Simulation summary

* orthorhombic CoNi4Ag3 (space group Cmmm, No. 65): DFT-HSE06 theoretical band gap 0.00 eV